First-principles data

1. reaction Sc(acac)3* → Sc(CH3C(O)CHC(CH2)O)(acac)2* + H* on Al/Sc-terminated Al3Sc(111) precovered with 3.4 C2H5 per nm², 2.03 nm² cell, acac: acetylacetonate: rev-vdW-DF2 (remark: this method missed its lab check on clean surfaces' barriers) energy of the transition state less that on the clean surface, both relative to the gas 1.86 eV
2. reaction Rh(EtCp)(chd)* → Rh(chd)* + (EtCp)* on Rh(211) precovered with 1.1 (EtCp) per nm², 1.78 nm² cell, chd: 1,3-cyclohexadiene: RPBE//rev-vdW-DF2 (remark: DFT didn't follow the whole path; the clean surface's value is doubtful) energy of the transition state less that on the clean surface, both relative to the gas 0.58 eV
3. the reaction Al(CH3CH(CH2)CH3)3* → Al(CH3CH(CH2)CH3)2* + CH3CH(CH2)CH3* on Al/Ni-terminated NiAl(110) precovered with 6.1 Cl per nm², 1.64 nm² cell: r2SCAN+rVV10//rev-vdW-DF2 (remark: the same calculation in rev-vdW-DF2 missed its lab check on clean surfaces' barriers; the saddle has no imaginary mode on a rigid slab; the layer rearranges into a higher form than its reference, and a lower one may exist; the search may have missed a lower arrangement of the layer; the saddle is mainly another motion than the bond's breaking; it binds differently on the clean surface) energy of the transition state less that on the clean surface, both relative to the gas 0.57 eV
4. CH<sub>3</sub>CH<sub>2</sub>OH(ads) → CH<sub>3</sub>CHOH(ads) + H(ads) on chd-precovered (1.9 nm⁻²) Ru(0001), 1.59 nm² cell, chd: 1,3-cyclohexadiene: RPBE//rev-vdW-DF2 (remark: the clean surface's cell may differ in width) energy of the transition state less that on the clean surface, both relative to the gas 0.39 eV